{"formula": "V_Ga near the SiO2/GaN(1-100) interface", "case": "depth in GaN = 0.6 Å relative to interface 2, first-shell neighbours 3×N, 1×O", "xc": "TASK", "remark": "one site in one model; a metastable level in HSE06; a nearby site is lower; a lower state of another sort isn't counted; includes a wider rearrangement of the stack; not converged with the cell's size; the same calculation in HSE06 missed its lab check", "(-1/-2) charge transition level above the VBM of GaN [eV]": 1.60}
{"formula": "clean Ir(111)", "case": "ordered monolayer of the alkyne C12H5F17 (R-C≡CH → RCC* + ½ H2, R = 1H,1H,2H,2H-perfluorodecyl), packing density 2.24 molecules/nm², 1 per supercell", "xc": "r2SCAN+rVV10 on rev-vdW-DF2 geometries", "remark": "not checked against measurements; a thicker slab probably binds a little more strongly", "per-molecule reaction energy ΔE_r (from the uncoated surface and gaseous reactant, ΔE_r < 0 favorable) [eV]": -2.83}
{"formula": "ScI3(ad) → ScI2(ad) + I(ad) on Al/Sc-terminated Al3Sc(111) precovered with C2H5 at 5.2 × 10¹⁴ cm⁻²", "case": "in-plane cell area 1.16 nm²", "xc": "r2SCAN+rVV10//rev-vdW-DF2", "remark": "the same calculation in rev-vdW-DF2 missed its lab check on clean surfaces' barriers; the layer rearranges into a higher form than its reference, and a lower one may exist; getting through the layer probably has a higher barrier; only an estimate, as no saddle converged", "activation barrier relative to the adsorbed reactant [eV]": 1.10, "E_TS relative to the gas-phase reactant [eV]": -0.38}
{"formula": "the reaction CF3* → CF2* + F* on Pt(111)", "xc": "rev-vdW-DF2", "C-F bond length in the transition state (breaking bond) [Å]": 2.24, "TS imaginary mode frequency with a frozen slab (absolute value) [1/cm]": 89, "q_Bader(ads) at the TS [e]": -0.41, "ZPE(TS) − ZPE(reactant state) [eV]": -0.04}
{"formula": "amorphous GaZnO_x (Ga/Zn = 5/1)", "case": "nearest metal to an H on metal at an O vacancy holding one H (charge -1; with two electrons trapped on metals)", "xc": "LAK ΔSCF on r2SCAN geometries", "remark": "not checked against measurements; a learned potential made the glass; without the cell's charged background, about 0.2 eV higher per unit of positive charge", "avg. ΔBE(Zn 2p) (4 Zn sites, vs. mean Zn BE of the defect-free film) [eV]": 0.08, "minimum Zn 2p core-level shift (CLS) across 4 Zn sites, referenced to the mean Zn binding energy in the defect-free film [eV]": -0.26, "Zn 2p core-level shift (CLS) from the mean Zn 2p BE of the defect-free film, maximum across the 4 sites that are Zn [eV]": 0.23}
{"formula": "Si DB backed by three O atoms near the Si(110)/SiO2 interface", "case": "4.3 Å into the amorphous SiO2 from interface 2, total charge 0, reaction: Si-H + HF → Si-F + H2", "xc": "HISS + transition-state theory with a kT/h prefactor", "remark": "one path at one site in one model; the reactants have a lower arrangement; not checked against measurements", "decadic logarithm of the forward rate constant in 1/s, corrected for zero-point energy, at 125 °C": -3.8, "decadic logarithm of the forward rate constant in 1/s, corrected for zero-point energy, at 400 °C": 3.2}
{"formula": "cubic indium phosphide", "sg": "F-43m, No. 216", "case": "S-H pair (S_{P}–H_{i}), charge 0, atom: P with 4 In at 2.53 to 2.57 Å, 3.1 Å from the defect", "xc": "PBEsol ΔSCF on r2SCAN geometries", "remark": "such values missed their lab check, which had only other elements; one k-point can split like atoms by about 0.3 eV", "P 2p core-level shift relative to the perfect crystal [eV]": -0.13}
{"formula": "silicon-I", "case": "Pt-Li pair (Pt_{Si}–Li_{i}), spin magnetic moments of 1 and 2 μB in charge states 0 and -1, respectively", "xc": "DD-r2SCAN", "remark": "the spin is unsure; such values missed their lab check", "vertical transition energy for radiative electron capture, initial charge state 0 [eV]": 0.18, "E_opt (vertical), electron photoionization to the conduction band from charge -1 [eV]": 0.38, "vertical emission energy for recombination of a valence band hole with the defect in charge state -1 [eV]": 0.77, "E_abs for hole photoemission to the valence band from q = 0 (vertical) [eV]": 0.97}
{"formula": "nickel (Ni)", "sg": "Fm-3m, No. 225", "case": "free-standing (111) nanofilm (thickness 1.2 nm), 6 atomic layers thick, [10-1] transport direction, T = 300 K", "xc": "DFT-PBEsol", "remark": "not checked against measurements", "Sharvin conductance per unit width [G₀/nm]": 25.3, "Sharvin conductance per unit area [×10¹⁵ S/m²]": 1.64, "ballistic conductance per area normalized to the bulk value": 0.859, "bulk-normalized conductivity (CRTA, same τ as bulk)": 0.837, "majority-spin ballistic conductance fraction G_maj/(G_maj + G_min) [%]": 32}
{"formula": "amorphous 3:2:1 indium-gallium-zinc oxide", "case": "O atom (bonded to 1 In, 1 Ga and 1 Zn; to 1 In, 1 Ga and 2 Zn without the defect; 2.78 Å from the defect) at an O vacancy holding one H (charge -1; as H on metal; the missing O was bonded to 1 In, 2 Ga and 1 Zn; nearest metals Ga at 1.8 Å, Ga at 2.2 Å, In at 2.5 Å, Ga at 3.0 Å and Zn at 3.2 Å)", "xc": "HSE06 on r2SCAN geometries", "remark": "such values missed their lab check; a learned potential made the glass; it may ionize in a larger cell; metals trap two of the electrons, and in HSE06 such forms are almost never as stable as charge +1; includes a lasting rearrangement of the glass", "NQCC C_Q for ¹⁷O [MHz]": 4.31}
{"formula": "amorphous InZnO_x (In/Zn = 2/1)", "case": "H atom (neighbours Zn at 1.70 Å (which has 4 O), Zn at 1.74 Å (4 O), In at 2.39 Å (3 O); nearest O at 2.74 and 2.82 Å) at an O vacancy holding one H (charge -1; as H on metal; the missing O was bonded to 2 In and 1 Zn; nearest metals In at 1.4 Å, In at 2.0 Å, Zn at 3.1 Å, Zn at 3.2 Å and In at 3.7 Å)", "xc": "HSE06 on r2SCAN geometries", "remark": "such values missed their lab check, which had only other elements; a learned potential made the glass; metals trap two of the electrons, and in HSE06 such forms are almost never as stable as charge +1; includes a lasting rearrangement of the glass; the sign means little, as η is near 1", "electric quadrupole coupling constant C_Q of the ²H nucleus [MHz]": -0.042, "asymmetry parameter η of the electric field gradient tensor": 0.94}
{"formula": "wurtzite gallium nitride", "sg": "P63mc, No. 186", "case": "Ca-Sn pair (CaGa–SnGa), in the q = 0 charge state", "xc": "DFT-r2SCAN", "remark": "such values missed their lab check", "initial-state N 1s core-level binding energy shift relative to the pristine crystal for an atom 1.3 Å from the defect center [eV]": -0.40, "initial-state N 1s core-level binding energy shift relative to the pristine crystal for an atom 2.3 Å from the defect center [eV]": -0.92, "N 1s ΔBE (initial state, defective minus perfect crystal, 2-atom average at 2.6 Å from the defect center) [eV]": 0.46, "initial-state N 1s core-level binding energy shift relative to the pristine crystal for an atom 3.3 Å from the defect center [eV]": -1.14, "initial-state N 1s core-level binding energy shift relative to the pristine crystal for an atom 3.4 Å from the defect center [eV]": -1.15, "initial-state N 1s core-level binding energy shift relative to the pristine crystal for an atom 3.6 Å from the defect center [eV]": 0.39}